DFT results

Sc2O2Se (space group P-3m1) / DFT-PBEsol / E_f: -3.0 eV per atom
Mg5Sc3 (space group I4/mmm) / DFT-HSE06 (remark: doubtful: it includes the strain energy of another functional's geometry) / E_f: 0.0 eV per atom
NbAu4 (space group C2/m) / SevenNet-l3i5 (machine-learned potential) / E_f: 0.0 eV per atom
RbGaBrCl2 (space group P1) / DFT (LDA) (remark: doubtful: it includes the strain energy of another functional's geometry) / E_f: -1.6 eV per atom
Ge5S3Te2 (space group C2/m) / optB88-vdW / E_f: -0.3 eV per atom
La2LuAlO6 (space group R-3) / r2SCAN+D3(BJ) (remark: doubtful: it includes the strain energy of another functional's geometry) / E_f: -3.7 eV per atom
Ca3Ag2Zn2P4 (space group P-3m1) / r2SCAN+SOC / E_f: -0.8 eV per atom
TaNb3Au6 (space group Amm2) / DFT-PBEsol / E_f: -0.1 eV per atom